DFT-r2SCAN gives polar orthorhombic ZrO₂ whose cation sites are 6.25% La and 3.12% Si, with 1.56% of the O sites vacant to compensate (unstressed, disorder represented by a single Zr₂₉La₂SiO₆₃ quasirandom cell) (remark: not checked against measurements; the polar phase is strongly distorted) an orientationally averaged ε∞ of 4.91.

DFT-r2SCAN predicts that monoclinic (P21/c) Hf0.5Zr0.5O2 with Se on 3.12% of the anion sites (unstressed, disorder represented by a single Hf₁₆Zr₁₆O₆₂Se₂ quasirandom cell) (remark: not checked against measurements) has an orientationally averaged ε∞ of 5.04.

DFT-r2SCAN predicts that tetragonal (P42/nmc) Hf0.5Zr0.5O2 with Sc on 6.25% of the cation sites, compensating vacancies on 1.56% of the O sites and uncompensated vacancies on 1.56% of the O sites (stress-free, one quasi-random Hf15Zr15Sc2O62 cell) (remark: not checked against measurements; the tetragonal cell is distorted, and is tetragonal only on average) has an orientationally averaged ε∞ of 5.03.

r²SCAN+rVV10 gives La,Ta-codoped polar orthorhombic Hf₀.₅Zr₀.₅O₂ (Pca2₁) with 6.25% La and 6.25% Ta on the cation sites (unstressed, disorder represented by a single Hf₁₄Zr₁₄La₂Ta₂O₆₄ quasirandom cell) (remark: not checked against measurements) an orientationally averaged ε∞ of 4.93.

DFT (LDA) predicts that Hf₀.₅Zr₀.₅O₂ in the tetragonal P42/nmc phase with 18.8% silicon substitution on the cation sublattice (unstressed, disorder represented by a single Hf₁₃Zr₁₃Si₆O₆₄ quasirandom cell) (remark: not checked against measurements; the tetragonal cell is distorted, and is tetragonal only on average; the cell is held, and may deform if free) has an orientationally averaged ε∞ of 5.02.

r²SCAN+rVV10 gives P42/nmc-phase HfO₂ whose cation sites are 9.38% Pb and whose O sites are 4.69% vacant, the vacancies compensating the dopant (unstressed, disorder represented by a single Hf₂₉Pb₃O₆₁ quasirandom cell) (remark: not checked against measurements; the tetragonal cell is distorted, and is tetragonal only on average) an orientationally averaged ε∞ of 4.90.

DFT-PBEsol gives P42/nmc-phase Hf₀.₅Zr₀.₅O₂ whose cation sites are 6.25% Sc and whose O sites are 1.56% vacant, the vacancies compensating the dopant (epitaxially strained to the (111) plane of the polar phase at -3% biaxial strain, in its own lowest-energy orientation, single Hf₁₅Zr₁₅Sc₂O₆₃ SQS) (remark: not checked against measurements; the tetragonal cell is distorted, and is tetragonal only on average) an orientationally averaged ε∞ of 5.13.

r²SCAN+rVV10 gives P42/nmc-phase HfO₂ whose cation sites are 6.25% Gd and whose O sites are 1.56% vacant, the vacancies compensating the dopant (epitaxially strained to the (001) plane of the polar phase at -1% biaxial strain, in its own lowest-energy orientation, single Hf₃₀Gd₂O₆₃ SQS) (remark: not checked against measurements; the tetragonal cell is distorted, and is tetragonal only on average; the atoms moved further after the cell was relaxed, which leaves some stress) an orientationally averaged ε∞ of 4.71.